Simulation summary

According to r2SCAN, the neutral Li_Si defect in NaLiSiH6 (P312, #149) (supercell size: 72 atoms) (remark: doubtful: the result may have an error that comes from the set-up or the analysis) has an average outward relaxation of the first-neighbor shell around the defect of -0.259 Å.
According to r2SCAN, the Au_W defect in tetragonal tungsten trioxide (P4/ncc, #130) (1/8 substitution) (remark: doubtful) has a largest single-site spin moment (m_max) of 0.603 μ_B.
At the HSE12 level, intermetallic Ru4CoAl5(110) surface (P4/mmm, #123) (film thickness 8.3 Å) (remark: doubtful: it includes the strain energy of another functional's geometry) shows a surface energy σ of 2.56 J/m2.
At the HISS level, the (100) surface plane of barium nickel gold phosphide (BaNiAuP) (P4/nmm, #129) (film thickness 7.7 Å) (remark: doubtful: it includes the strain energy of another functional's geometry) shows a surface energy σ of 0.75 J/m2.
At the PBEsol level, calcium yttrium oxide (CaY2O4) (Fd-3m, #227) shows a V/N of 15.5 Å³/atom.
According to TM, intermetallic Ni4AgAl5 (P4/mmm, #123) has a near-Fermi-level density of states (DOS, window half-width ≈ 0.2 eV) of 0.376 states/eV per atom.
According to r2SCAN, Al substituting for Ge in SnGeSi6 (P3m1) (1 in 4) has a lattice parameter a of 3.939 Å, a c-axis lattice parameter of 13.18 Å, a mean dopant–neighbour distance over the 4 closest atoms of 2.433 Å and a change in cell volume per atom of 0.310 %.
According to PBEsol, the Sr_Rb defect (site 3 of 3) in intermetallic Rb3KZn2Sn2 (Pm, #6) (1/12 substitution) has a ΔE_sub of -0.16 eV.
At the PBEsol level, intermetallic VRh2Ga (I4/mmm, #139) shows a net spin moment of 0.06 μB/atom.
At the LDA level, the (111) surface of Mg2Si (Fm-3m) (11.0 Å film) shows an E_vac − E_CBM of 3.03 eV.
At the HISS+SOC level, ordered Cd0.2Zn0.8Te (I-4, #82) shows a calculated smallest direct gap of 2.033 eV.
At the HSE06 level, a neutral O interstitial in Ba8RhPt3 (R-3m) (24-atom cell, from the pure elements) (remark: doubtful: it includes the strain energy of another functional's geometry) shows a formation enthalpy of -3.47 eV.
According to PBEsol, intermetallic Sc2HfIr2(11-20) surface (P-3m1, #164) (film thickness 8.9 Å) has a near-Fermi-level density of states (DOS, window half-width ≈ 0.2 eV) of 0.839 states/eV per atom.
According to PBEsol, the neutral Ti_Ir defect in titanium iridium oxide (TiIrO4) (Pmn21, #31) (48-atom simulation cell, with respect to the elemental phases) has a formation enthalpy of -6.67 eV.
At the HSE06 level, the (11-20) surface plane of manganese platinum germanide (MnPtGe) (P-6m2, #187) (film thickness 10.6 Å) shows a net spin moment of 1.41 μB/atom.
At the PET-OMAD-S (machine-learned potential) level, intermetallic RhPd4Zn5 (P4/mmm, #123) shows an enthalpy of formation of -0.56 eV/atom.
According to PBEsol, Sn2Ge5Si5 (P-4m2, #115) has a calculated electronic gap between occupied and empty levels of 0.156 eV.
According to r2SCAN+rVV10, intermetallic ZrAgSn2 (P4/mmm, #123) has a calculated VBM–CBM gap of 0.00 eV.
At the PBEsol level, the Sn_Al defect in intermetallic TaFeIrAl (I-4m2, #119) (1/8 substitution) shows a near-Fermi-level density of states (DOS, window half-width ≈ 0.4 eV) of 0.433 states/eV per atom, a net spin magnetization integrated over the cell of 0.000 μ_B and a largest single-site spin moment (m_max) of 1.555 μ_B.
At the HSE06 level, scandium zirconium bismuth arsenide (Sc2Zr2BiAs) (I4mm, #107) shows a near-Fermi-level density of states (DOS, window half-width ≈ 0.4 eV) of 0.712 states/eV per atom.
At the PET-MAD-S 1.6 (machine-learned potential) level, intermetallic Y4AgAl3 (P4/mmm, #123) shows a Voigt–Reuss–Hill shear modulus of 34.92 GPa, a VRH-averaged elastic modulus E of 88.09 GPa, an elastic constant C11 of 88.54 GPa, an elastic constant C12 of 47.36 GPa, an elastic constant C13 of 49.33 GPa and an elastic constant C33 of 84.77 GPa.
At the PBEsol+DMFT level, intermetallic FeCoPd2Ni5 (Cm, #8) shows a long-time d-shell moment in the paramagnet (maximum over sites) of 2.703 μ_B and a maximum equal-time d-shell moment of 2.878 μ_B.
According to MACE-MPA-0 (machine-learned potential), the (110) surface of In2SbSe (P4/mmm) (11.9 Å film) has a surface energy σ of 0.18 J/m2.
At the PET-OMat-S (machine-learned potential) level, the (111) surface plane of titanium telluride (Ti3Te) (Pm-3m, #221) (film thickness 7.1 Å) shows a surface energy σ of 1.08 J/m2.
According to LDA, zirconium molybdate (P-3m1, #164) has a calculated largest energy gap near the Fermi level of 2.995 eV and a calculated electronic gap between occupied and empty levels of 2.995 eV.
According to r2SCAN, ordered Ta0.5Nb0.5C(001) surface (I41/amd, #141) (film thickness 8.9 Å) has a mean distance to the closest neighbouring atom of 2.135 Å, a distance between the top and bottom atomic planes of the slab of 6.842 Å and a shortest interatomic distance of 2.022 Å.
According to LDA, the Nb_Pt defect (site 1 of 2) in a sheet of hafnium titanium platinum selenide (HfTiPt2Se8) (1/4 substitution) (remark: doubtful: the moment doesn't fit the electron count, so bands are partly filled on this k-mesh) has a net spin magnetization integrated over the cell of 0.778 μ_B and a largest single-site spin moment (m_max) of 0.236 μ_B.
According to PBEsol, Au substituting for Ag (14-fold site) in Sc4ZrAg3 (P4/mmm) (1 in 12) has a near-Fermi-level density of states (DOS, window half-width ≈ 0.4 eV) of 1.076 states/eV per atom.
At the PBEsol level, the neutral Va_Ag defect in intermetallic LaScAgGa (F-43m, #216) (32-atom simulation cell, with respect to the elemental phases) shows a formation enthalpy of 0.75 eV.
According to PBEsol, calcium magnesium niobium nitride (CaMgNbN3) (C2, #5) (remark: doubtful: the cell and its end members may not have kept one structure) has an energy relative to the composition-weighted average of Ca2NbN3 and Mg2NbN3 in their C2/c forms of 61.33 meV atom⁻¹.
At the SevenNet-l3i5 (machine-learned potential) level, the Ru_Sn defect in Sn6SiO8 (I-4m2, #119) (1/12 substitution) shows a ΔE_sub of 3.43 eV.
According to rVV10, a sheet of SrBiSe2F (P4/nmm) (1 layer) has an enthalpy of formation of -1.76 eV/atom.